Computed values

Calculations on the C_O–Ti_Zr complex in monoclinic zirconium(IV) oxide (charge +1, spin 1/2, on the O site with 3 Zr at a mean 2.09 Å, about C1 symmetry, nucleus: Zr with 7 O at 2.03 to 2.38 Å, 3.16 Å from the atom with the most spin) with HSE06 (remark: hardly checked against measurements for such a metal; this charge is never the stable one; the isotropic part is numerically unsure by about 3 MHz; the isotropic part lacks core polarization) yield a ⁹¹Zr isotropic hyperfine coupling constant of -10.6 MHz.